Calculated properties

With transition-state theory on ωB97M(2)//PBE0-D3(BJ), we obtain for the gas-phase reaction La(NEt2)3 + NH3 → La(NH2)(NEt2)2 + HNEt2 (remark: not checked against measurements; the saddle lies below the separated products; the reactants first form a complex; the barrier from the reactants' complex may be much higher) a log10 k$_{eff}$ (s⁻¹) per molecule at 100 Pa co-reactant pressure and 200 °C of 6.2, a log10 k$_{eff}$ (s⁻¹) per molecule at 100 Pa co-reactant pressure and 300 °C of 5.6 and a log10 k$_{eff}$ (s⁻¹) per molecule at 100 Pa co-reactant pressure and 400 °C of 5.1.
With LDA, we obtain for wurtzite ZnO doped with 33.3% Cd on the cation sites (no applied stress, one SQS realization with cell contents Zn$_{32}$Cd$_{16}$O$_{48}$) (remark: not checked against measurements) a lattice parameter a of 3.307 angstrom and a cell parameter c of 5.306 angstrom.
With rev-vdW-DF2, we obtain for dissociation of adsorbed AlBrI into AlI* and Br* on Al-terminated Al$_3$Ta(110) (remark: this method puts whole depositions too far uphill; the surface itself rearranges) an energy of reaction with all species adsorbed separately of 0.42 eV.
Calculations on an O atom (in C6H20HfN3O3Sn; bonded to H and Sn; accepting an H bond from O) of the adsorbed product of the step Sn-O-H* + Hf(NMe2)4 → Sn-O-Hf(NMe2)3* + HNMe2 (earlier: SnCl4 binds at O-H and loses Cl as HCl, then H2O replaces the grafted group's Cl with OH, releasing HCl (three times)) on (101) surface of α-cristobalite SiO$_2$ with a single-silanol density of 4.9 nm⁻² (surface coverage 0.61 nm⁻²) with r2SCAN ΔSCF on r2SCAN+rVV10 geometries (remark: not checked against measurements; the product may have lower forms) yield a shift in O 1s core ionisation energy relative to oxygen attached to 2 H in H$_2$O gas of -2.20 eV, an O 1s binding-energy shift excluding final-state relaxation, relative to O coordinated to 2 H in gaseous H$_2$O of 0.60 eV and a final-state effect on the O 1s core-electron binding energy shift from O bonded to 2 H in gaseous H$_2$O of -2.80 eV.
Calculations on an interstitial Mo atom in monoclinic HfO$_2$ (spin-polarized, total moment 1 μB at charge state +3 and 2 μB at charge state +2, not the lowest-energy structure but a metastable one at charge state +2) with DD-r2SCAN (remark: a lower electronic state was found; the host also self-traps holes; such barriers missed their lab check, and real ones can be far lower) yield a classical hole-capture energy barrier from the crossing of the configuration-coordinate curves, initial charge +2 of 2.22 eV and an E$_b$ (Marcus), hole capture, q = +2 of 0.76 eV.
With HSE, we obtain for Gd replacing C in 4H-SiC (Wyckoff 2a site, 4-fold coordinated by Si, mean neighbour distance 1.89 Å) (remark: a further charge may be stable; a charge may not be stable; not checked against measurements) a maximum stable charge state, q$_{max}$ of 5 e.
With ωB97X-D3(BJ), we obtain for gaseous TaF4(OtBu) (name: (tert-butoxo)tetrafluorotantalum) a Hirshfeld charge on Ta of 0.95 e, a lowest F Hirshfeld atomic charge of -0.25 e, a highest Hirshfeld charge on any F atom of -0.23 e and a total Hirshfeld charge of the OC(CH₃)₃ fragment of 0.01 e.
Calculations on CH$_2$CCHC* on Ru(0001) with r2SCAN+rVV10//rev-vdW-DF2 (remark: the same calculation in rev-vdW-DF2 missed its lab check) yield a ΔE$_f$ [CH$_4$(g)/H$_2$(g) reference] of 3.71 eV.
With HSE06 on r2SCAN geometries, we obtain for an O atom (bonded to 4 Zn; 3.04 Å from the defect) at interstitial H (charge +1; as a hydroxyl; nearest metals Zn at 2.4 Å, Zn at 2.6 Å, Zn at 2.6 Å, Zn at 2.6 Å and Zn at 2.7 Å) in amorphous Ga-Zn-O with Ga:Zn = 1:5 (remark: such values missed their lab check; a learned potential made the glass; the sign means little, as η is near 1) a C_Q(¹⁷O) of 2.11 MHz.
With r²SCAN, we obtain for an interstitial F atom complexed with a substitutional N impurity in Ge (0 charge state, lattice parameters fixed at experimental values) a Ge Bader charge (one atom, 2.0 Å from the defect center) of 0.57 e, a Ge Bader charge (one atom, 2.2 Å from the defect center) of 0.52 e, a Ge Bader charge (one atom, 2.3 Å from the defect center) of 0.51 e, a Ge Bader charge (one atom, 3.0 Å from the defect center) of 0.52 e, a Ge Bader charge (one atom, 3.6 Å from the defect center) of 0.01 e and a Ge Bader charge (one atom, 3.7 Å from the defect center) of 0.01 e.
Calculations on gaseous BOBr (name: bromooxoboron) with binary-encounter-Bethe (BEB) theory on Hartree-Fock orbitals with an ωB97M-V threshold (remark: not checked against measurements) yield a Maxwellian EII rate coefficient at kT_e = 2 eV of 7.3e-17 m³/s, a Maxwellian EII rate coefficient at kT_e = 3 eV of 8.1e-16 m³/s, a Maxwellian EII rate coefficient at kT_e = 5 eV of 6.5e-15 m³/s and a Maxwellian EII rate coefficient at kT_e = 10 eV of 3.9e-14 m³/s.
With RPBE + dilute-defect thermodynamics, we obtain for tetragonal Al$_4$Ca [I4/mmm, No. 139] (off-stoichiometric, +0.2 at.% Ca) (remark: the same calculation in r2SCAN missed its lab check on diffusion in compounds; a lower path may exist) an effective activation energy for Ca-vacancy-mediated diffusion in the basal plane at 300 °C (formation + migration) of 4.42 eV, a Q$_{eff}$ ⊥ c (300 °C, Al antisite-vacancy pair, formation + migration) of 5.84 eV, a total effective activation energy for diffusion perpendicular to the c axis by vacancy pairs (divacancies) at 300 °C, formation plus migration of 3.65 eV and an effective activation energy of diffusion perpendicular to the c axis at 300 °C, Ca interstitial mechanism, formation and migration included of 3.36 eV.
Calculations on the dissociation of adsorbed Ni(CH$_2$CHCH$_2$)$_2$ into adsorbed Ni(CH$_2$CHCH$_2$) and CH$_2$CHCH$_2$ on the Si-terminated NiSi$_2$(111) surface with RPBE//rev-vdW-DF2 yield a forward barrier E$_a$,fwd, referenced to the adsorbed reactant of 0.08 eV and a transition-state energy relative to the gas-phase reactant of -1.44 eV.
With binary-encounter-Bethe (BEB) theory on Hartree-Fock orbitals with an ωB97M-V threshold, we obtain for gaseous GeHMe3 (name: trimethylgermane) (remark: not checked against measurements) a total EI cross section (12 eV) of 0.479 Å², a total EI cross section (15 eV) of 1.67 Å², a total EI cross section (20 eV) of 4.82 Å², a total EI cross section (30 eV) of 9.13 Å², a total EI cross section (50 eV) of 12.4 Å² and a total EI cross section (70 eV) of 12.9 Å².
With transition-state theory with Eckart tunneling on ωB97M-V//ωB97X-D3(BJ), we obtain for the ligand redistribution In(CH$_3$)$_3$(g) + SiH(CH$_3$)$_3$(g) → InH(CH$_3$)$_2$(g) + Si(CH$_3$)$_4$(g) (remark: not checked against measurements) a decadic logarithm of the reaction rate constant in cm³ per molecule per second at 100 °C in the high-pressure limit of -34.6, a decadic logarithm of the reaction rate constant in cm³ per molecule per second at 200 °C in the high-pressure limit of -30.6, a decadic logarithm of the reaction rate constant in cm³ per molecule per second at 300 °C in the high-pressure limit of -28.0 and a decadic logarithm of the reaction rate constant in cm³ per molecule per second at 400 °C in the high-pressure limit of -26.1.
With ωB97X-D3(BJ), we obtain for the formation of Ta((CH$_3$)$_3$CNH)(N(CH$_3$)$_2$)3(NH$_2$) from Ta((CH$_3$)$_3$CN)(N(CH$_3$)$_2$)3 and NH$_3$ in the gas phase a ΔS‡(298 K, 1 bar) relative to separated reactants on the singlet surface of -153.8 J/(mol K) and a ZPE(TS) − ΣZPE(isolated reactants) for the singlet path of -3.8 kJ/mol.
With PW6B95-D3(BJ)//ωB97X-D3(BJ), we obtain for the gas-phase reaction Hf(CH3O)3Cp + cyclo[CH2SiH2CH2SiH2] → Hf(CH2SiH2CH2SiH2(cyclo[CHCHCHCHCH]))(CH3O)3 (second reactant: a molecular model of a carbosilane ring of two Si; surface modeled: a low-k organosilicate) (remark: not checked against measurements; another of the model's groups binds in the highest saddle, which may lie too low) an enthalpy of the singlet transition state relative to the separated reactants at 298 K of 164.3 kJ/mol.
With ωB97M-V without VV10//ωB97X-D3(BJ), we obtain for gaseous mmp (name: 1-methoxy-2-methyl-2-propoxyl radical) (remark: not checked against measurements) a mean static electronic polarisability of 11.2 Å³.
With r²SCAN, we obtain for a free-standing 3.08 nm thick (100) film of Ag [Fm-3m] (15 atomic layers, 300 K, current along [001]) (remark: not checked against measurements) a width-normalized ballistic conductance of 32.7 G₀/nm, a ballistic conductance per unit area of 0.823 ×10¹⁵ S/m², a per-area ballistic conductance ratio (G/A)/(G/A)_bulk of 0.961 and a conductivity ratio σ/σ$_{bulk}$ assuming equal, constant relaxation times of 0.917.
With HSE06 on r2SCAN geometries, we obtain for an O atom (bonded to 2 In, 1 Ga and 1 Zn; 3.87 Å from the defect) at interstitial H (charge -1; as H on metal; nearest metals In at 1.9 Å, In at 2.0 Å, In at 3.6 Å, In at 3.7 Å and In at 3.7 Å) in reduced-density amorphous InGaZnO$_4$ (ρ = 5.53 g cm⁻³) (remark: such values missed their lab check; a learned potential made the glass; usually not the lowest form at this charge) a C_Q(¹⁷O) of -2.63 MHz.
Calculations on Er on W's site in 2H-WSe2 [P63/mmc] with DD-RSH-CAM (remark: the carriers may be the host's own; this method missed its lab check; 4f levels left out) yield an ε(0/−) − E$_v$ of 0.42 eV, an E$_c$ − ε(0/−) of 1.08 eV, an ε(−/2−) − E$_v$ of 0.84 eV and an E$_c$ − ε(−/2−) of 0.67 eV.
Calculations on an In atom (bonded to 5 O; to 4 O without the defect; 3.08 Å from the defect) at an O vacancy holding one H (charge +1; as H on metal; the missing O was bonded to 3 In; nearest metals In at 1.6 Å, In at 2.2 Å, In at 2.4 Å, In at 3.1 Å and In at 3.8 Å) in amorphous In$_2$O$_3$ with r²SCAN (remark: such values missed their lab check, which had only other elements; a learned potential made the glass; includes a lasting rearrangement of the glass) yield a ¹¹⁵In quadrupolar coupling constant C_Q of 159 MHz and an EFG tensor asymmetry of 0.71.
With ωB97M-V//ωB97X-D3(BJ), we obtain for the gas-phase dissociation InCpCl2 → InCpCl + Cl (remark: not checked against measurements) a bond dissociation energy (BDE) at 0 K of 3.69 eV.
With PBE0-D3(BJ)/SMD//B3LYP-D4, we obtain for the aqueous oxidation of the Si-H bond of Si(OSiH3)(SiH3)(OH)-H (a cluster model of silicon with oxygen) by H2O2 (3 extra explicit H2O, [etchant] = 1 M, multistep oxidation pathway) (remark: this method missed its lab check; in ωB97M-V/SMD it lies below a neighboring minimum, so is no barrier from that side) a Gibbs free energy of the first transition state (Si-O bond formation and H transfer) relative to the separated reactants at 25 °C of 54.3 kJ/mol.